Calculations on P42/nmc tetragonal ZrO₂ containing 12.5% cerium on the metal sites (coherent with the (001) plane of the polar phase at +2% biaxial strain, in its own most stable orientation, one SQS supercell (Zr₂₈Ce₄O₆₄)) with r2SCAN+rVV10 (remark: this method missed its lab check; the tetragonal cell is distorted, and is tetragonal only on average) yield a mean strain-clamped static permittivity, electronic plus ionic of 21.0, a static ε^S33 in the film frame, with the fourfold axis in the film plane of 22.6, a smallest principal static relative permittivity, strain-clamped of 16.8, an intermediate principal value of the clamped static dielectric tensor of 23.0 and a maximum principal value of the clamped static dielectric tensor (constant strain) of 23.4.

With r2SCAN+rVV10, we obtain for Sn-doped t-Hf₀.₅Zr₀.₅O₂ (P42/nmc) with 6.25% cation substitution and 3.12% of O sites vacant, the vacancies left uncompensated (0 GPa, Hf₁₅Zr₁₅Sn₂O₆₂ quasirandom supercell, single configuration) (remark: this method missed its lab check) a mean strain-clamped static permittivity, electronic plus ionic of 43.3, a smallest principal static relative permittivity, strain-clamped of 19.4, an intermediate principal value of the clamped static dielectric tensor of 50.4 and a maximum principal value of the clamped static dielectric tensor (constant strain) of 60.0.

With DFT (PBEsol), we obtain for Hf₀.₅Zr₀.₅O₂ in the tetragonal P42/nmc structure with Pb replacing 3.12% of the cations, charge-balanced by vacancies on 1.56% of the O sites (0 GPa, Zr₁₆Hf₁₅PbO₆₃ quasirandom supercell, single configuration) (remark: the same calculation in r2SCAN+rVV10 missed its lab check; the tetragonal cell is distorted, and is tetragonal only on average; the cell is held, and may deform if free; linear only in small fields; functionals disagree widely) a mean strain-clamped static permittivity, electronic plus ionic of 40.1, a smallest principal static relative permittivity, strain-clamped of 22.3, an intermediate principal value of the clamped static dielectric tensor of 48.5 and a maximum principal value of the clamped static dielectric tensor (constant strain) of 49.7.

With DFT-LDA, we obtain for ZrO₂, tetragonal, S.G. P42/nmc, cation sites 6.25% Y and 6.25% Ta (0 GPa, Zr₂₈Y₂Ta₂O₆₄ quasirandom supercell, single configuration) (remark: the same calculation in r2SCAN+rVV10 missed its lab check) a mean strain-clamped static permittivity, electronic plus ionic of 44.5, a smallest principal static relative permittivity, strain-clamped of 25.4, an intermediate principal value of the clamped static dielectric tensor of 47.8 and a maximum principal value of the clamped static dielectric tensor (constant strain) of 60.4.

With DFT-LDA, we obtain for zinc-doped Hf₀.₅Zr₀.₅O₂ in the polar Pca2_1 phase, Zn on 9.38% of cation sites with compensating V_O on 4.69% of O sites (0 GPa, Zr₁₅Hf₁₄Zn₃O₆₁ quasirandom supercell, single configuration) (remark: linear only in small fields) a mean strain-clamped static permittivity, electronic plus ionic of 25.6, a κ along the long axis a (static, fixed strain) of 21.3, a low-frequency dielectric constant along [010], clamped cell of 25.3 and a static dielectric tensor component ε33 at fixed strain, with 3 along the polar axis c of 30.3.

With DFT (PBEsol), we obtain for dysprosium-doped Hf₀.₅Zr₀.₅O₂ in the polar Pca2_1 phase, Dy on 6.25% of cation sites with compensating V_O on 1.56% of O sites (0 GPa, Hf₁₅Zr₁₅Dy₂O₆₃ quasirandom supercell, single configuration) a mean strain-clamped static permittivity, electronic plus ionic of 24.2, a κ along the long axis a (static, fixed strain) of 21.1, a low-frequency dielectric constant along [010], clamped cell of 26.0 and a static dielectric tensor component ε33 at fixed strain, with 3 along the polar axis c of 25.6.

Calculations on tetragonal (P42/nmc) HfO2 with Sc on 6.25% of the cation sites and F on 3.12% of the anion sites (stress-free, one quasi-random Hf30Sc2O62F2 cell) with r2SCAN+rVV10 (remark: this method missed its lab check) yield a mean strain-clamped static permittivity, electronic plus ionic of 68.0, a smallest principal static relative permittivity, strain-clamped of 17.7, an intermediate principal value of the clamped static dielectric tensor of 68.8 and a maximum principal value of the clamped static dielectric tensor (constant strain) of 117.4.

With DFT (r2SCAN), we obtain for strontium-doped HfO₂ in the polar Pca2_1 phase, Sr on 3.12% of cation sites with compensating V_O on 1.56% of O sites ((001)-oriented film at +2% biaxial strain, single Hf₃₁SrO₆₃ special quasirandom structure) (remark: not checked against measurements) a mean strain-clamped static permittivity, electronic plus ionic of 24.9, a static dielectric constant perpendicular to the film plane at constant strain of 26.0, a direction-averaged optical permittivity of 4.63, a κ along the long axis a (static, fixed strain) of 20.8, a low-frequency dielectric constant along [010], clamped cell of 27.8 and a static dielectric tensor component ε33 at fixed strain, with 3 along the polar axis c of 26.0.

With DFT (PBEsol), we obtain for ZrO₂, tetragonal, S.G. P42/nmc, cation sites 3.12% Ga and 3.12% Ta (0 GPa, Zr₃₀GaTaO₆₄ quasirandom supercell, single configuration) (remark: the same calculation in r2SCAN+rVV10 missed its lab check; linear only in small fields) a mean strain-clamped static permittivity, electronic plus ionic of 56.8, a smallest principal static relative permittivity, strain-clamped of 19.9, an intermediate principal value of the clamped static dielectric tensor of 72.4 and a maximum principal value of the clamped static dielectric tensor (constant strain) of 78.2.

With DFT-LDA, we obtain for monoclinic (P21/c) Hf0.5Zr0.5O2 with Ga on 12.5% of the cation sites and compensating vacancies on 3.12% of the O sites (clamped to the polar phase's (001) plane at -2% biaxial strain, in its own lowest orientation, one quasi-random Hf14Zr14Ga4O62 cell) (remark: not checked against measurements) a mean strain-clamped static permittivity, electronic plus ionic of 17.4, a static permittivity normal to the film at fixed strain, with its long axis along the film's normal and its twofold axis in the film's plane of 15.4, a direction-averaged optical permittivity of 5.03, a smallest principal static relative permittivity, strain-clamped of 15.2, an intermediate principal value of the clamped static dielectric tensor of 17.8 and a maximum principal value of the clamped static dielectric tensor (constant strain) of 19.0.

With DFT-LDA, we obtain for polar orthorhombic (Pca21) HfO2 with Ce on 6.25% of the cation sites, with the dopants filling adjacent cation planes in turn, normal to the polar phase's b axis (stress-free, Hf30Ce2O64 cell) a mean strain-clamped static permittivity, electronic plus ionic of 22.4, a κ along the long axis a (static, fixed strain) of 20.0, a low-frequency dielectric constant along [010], clamped cell of 24.5 and a static dielectric tensor component ε33 at fixed strain, with 3 along the polar axis c of 22.8.

Calculations on tetragonal-phase HfO₂ with space group P42/nmc (coherent with the (111) plane of the polar phase at -1% biaxial strain, in its own most stable orientation) with DFT (r2SCAN) (remark: the same calculation in r2SCAN+rVV10 missed its lab check; functionals disagree widely; the atoms moved further after the cell was relaxed, which leaves some stress) yield a mean strain-clamped static permittivity, electronic plus ionic of 48.8, a zero-frequency out-of-plane permittivity, strain-clamped, with the fourfold axis roughly 55° from the film normal of 63.1, a smallest principal static relative permittivity, strain-clamped of 16.9, an intermediate principal value of the clamped static dielectric tensor of 44.4 and a maximum principal value of the clamped static dielectric tensor (constant strain) of 85.0.

Calculations on HfO₂ in the tetragonal P42/nmc structure with Gd replacing 12.5% of the cations, charge-balanced by vacancies on 3.12% of the O sites (coherent with the (111) plane of the polar phase at -2% biaxial strain, in its own most stable orientation, one SQS supercell (Hf₂₈Gd₄O₆₂)) with DFT (PBEsol) (remark: the same calculation in r2SCAN+rVV10 missed its lab check; the tetragonal cell is distorted, and is tetragonal only on average) yield a mean strain-clamped static permittivity, electronic plus ionic of 31.5, a zero-frequency out-of-plane permittivity, strain-clamped, with the fourfold axis roughly 55° from the film normal of 35.0, a smallest principal static relative permittivity, strain-clamped of 26.5, an intermediate principal value of the clamped static dielectric tensor of 31.7 and a maximum principal value of the clamped static dielectric tensor (constant strain) of 36.3.

Calculations on gadolinium-doped HfO₂ in the polar Pca2_1 phase, Gd on 6.25% of cation sites with compensating V_O on 1.56% of O sites ((001)-oriented film at +2% biaxial strain, single Hf₃₀Gd₂O₆₃ special quasirandom structure) with DFT (PBEsol) (remark: not checked against measurements) yield a mean strain-clamped static permittivity, electronic plus ionic of 25.1, a static dielectric constant perpendicular to the film plane at constant strain of 25.5, a direction-averaged optical permittivity of 5.07, a κ along the long axis a (static, fixed strain) of 21.5, a low-frequency dielectric constant along [010], clamped cell of 28.3 and a static dielectric tensor component ε33 at fixed strain, with 3 along the polar axis c of 25.5.

Calculations on indium and tantalum co-doped ZrO₂, monoclinic P21/c polymorph, 3.12% and 3.12% of cation sites respectively (0 GPa, Zr₃₀InTaO₆₄ quasirandom supercell, single configuration) with DFT (PBEsol) yield a mean strain-clamped static permittivity, electronic plus ionic of 20.8, a smallest principal static relative permittivity, strain-clamped of 17.0, an intermediate principal value of the clamped static dielectric tensor of 21.7 and a maximum principal value of the clamped static dielectric tensor (constant strain) of 23.7.

Calculations on a (110)-stacked superlattice of perovskite-structured SrTiO₃ and BaZrO₃ (1 and 1 cation planes in turn, stress-free, space group Fmm2, pseudocubic axes a ≤ b, single domain at 0 K and fixed strain) with DFT-LDA (remark: the same calculation in r2SCAN+rVV10 missed its lab check; the cell is polar, so this may be a frozen ferroelectric's response; omits the quantum motion that keeps real SrTiO3 non-polar) yield an average static permittivity ⟨εs⟩ of 47.0, a static k value (out of plane) of 55.6, a total (electronic + ionic) dielectric constant along a of 55.5, a static relative permittivity along the b axis of 55.5 and a total (ionic + electronic) dielectric constant in the c direction of 30.1.

With DFT-LDA, we obtain for a rutile TiO₂ supercell (8 formula units) with 1 Hf substituting for Ti ((110) film coherently strained to IrO₂, space group Cm, ideal rutile axes with a ≤ b, single domain, constant strain, T = 0 K) (remark: the same calculation in r2SCAN+rVV10 missed its lab check; functionals give different space groups; for one orientation of the dopants; the cell is polar, so this may be a frozen ferroelectric's response; undoped rutile TiO2 comes out much too soft) an average static permittivity ⟨εs⟩ of 225, an out-of-plane static dielectric constant of 203, a total (electronic + ionic) dielectric constant along a of 264, a static relative permittivity along the b axis of 264 and a total (ionic + electronic) dielectric constant in the c direction of 147.

With DFT (PBEsol), we obtain for polar o-Hf₀.₅Zr₀.₅O₂ co-doped on the cation sublattice with Lu (12.5%) and Nb (12.5%) (0 GPa, Hf₁₂Zr₁₂Lu₄Nb₄O₆₄ quasirandom supercell, single configuration) a mean strain-clamped static permittivity, electronic plus ionic of 26.0, a κ along the long axis a (static, fixed strain) of 22.9, a low-frequency dielectric constant along [010], clamped cell of 28.8 and a static dielectric tensor component ε33 at fixed strain, with 3 along the polar axis c of 26.2.

With hybrid DFT (HSE06), we obtain for polar orthorhombic (Pca21) ZrO2 with Sn on 3.12% of the cation sites and uncompensated vacancies on 3.12% of the O sites (stress-free, one quasi-random Zr31SnO62 cell) (remark: not checked against measurements) a mean strain-clamped static permittivity, electronic plus ionic of 26.6, a direction-averaged optical permittivity of 5.00, a κ along the long axis a (static, fixed strain) of 23.1, a low-frequency dielectric constant along [010], clamped cell of 28.0 and a static dielectric tensor component ε33 at fixed strain, with 3 along the polar axis c of 28.7.

With DFT (r2SCAN), we obtain for O-deficient, Sm-doped monoclinic ZrO₂ (P21/c), 12.5% of cation sites holding Sm and 3.12% of O sites empty for charge neutrality (0 GPa, Zr₂₈Sm₄O₆₂ quasirandom supercell, single configuration) a mean strain-clamped static permittivity, electronic plus ionic of 20.4, a smallest principal static relative permittivity, strain-clamped of 17.4, an intermediate principal value of the clamped static dielectric tensor of 21.0 and a maximum principal value of the clamped static dielectric tensor (constant strain) of 22.6.

With DFT (PBEsol), we obtain for TiO₂ in the rutile structure with Al on 2 of the Ti sites and 1 O site left vacant in 8 formula units ((001) film, biaxial strain η = -1%, minimum-energy configuration among those sampled, Cm space group, ideal rutile coordinates with a ≤ b, single domain, strain-clamped, at 0 K) (remark: the same calculation in r2SCAN+rVV10 missed its lab check; undoped rutile TiO2 comes out much too soft) an average static permittivity ⟨εs⟩ of 45.0, an out-of-plane static dielectric constant of 74.3, a total (electronic + ionic) dielectric constant along a of 30.3, a static relative permittivity along the b axis of 30.3 and a total (ionic + electronic) dielectric constant in the c direction of 74.4.

Calculations on erbium-doped ZrO₂ in the polar Pca2_1 phase, Er on 6.25% of cation sites with compensating V_O on 1.56% of O sites ((001)-oriented film at +2% biaxial strain, single Zr₃₀Er₂O₆₃ special quasirandom structure) with DFT (PBEsol) (remark: not checked against measurements) yield a mean strain-clamped static permittivity, electronic plus ionic of 28.9, a static dielectric constant perpendicular to the film plane at constant strain of 30.4, a direction-averaged optical permittivity of 5.42, a κ along the long axis a (static, fixed strain) of 23.7, a low-frequency dielectric constant along [010], clamped cell of 32.6 and a static dielectric tensor component ε33 at fixed strain, with 3 along the polar axis c of 30.4.

With DFT (PBEsol), we obtain for Hf₀.₅Zr₀.₅O₂ with the monoclinic P21/c structure and 6.25% cationic substitution by Ce (coherent with the (001) plane of the polar phase at 0% biaxial strain, in its own most stable orientation, one SQS supercell (Hf₁₅Zr₁₅Ce₂O₆₄)) (remark: not checked against measurements) a mean strain-clamped static permittivity, electronic plus ionic of 20.3, a static permittivity normal to the film at fixed strain, with its long axis along the film's normal and its twofold axis in the film's plane of 17.1, a direction-averaged optical permittivity of 5.30, a smallest principal static relative permittivity, strain-clamped of 16.8, an intermediate principal value of the clamped static dielectric tensor of 21.5 and a maximum principal value of the clamped static dielectric tensor (constant strain) of 22.6.

With DFT-LDA, we obtain for P42/nmc tetragonal Hf₀.₅Zr₀.₅O₂ containing 3.12% carbon on the metal sites (0 GPa, Zr₁₆Hf₁₅CO₆₄ quasirandom supercell, single configuration) (remark: the same calculation in r2SCAN+rVV10 missed its lab check) a mean strain-clamped static permittivity, electronic plus ionic of 38.3, a smallest principal static relative permittivity, strain-clamped of 22.6, an intermediate principal value of the clamped static dielectric tensor of 40.6 and a maximum principal value of the clamped static dielectric tensor (constant strain) of 51.6.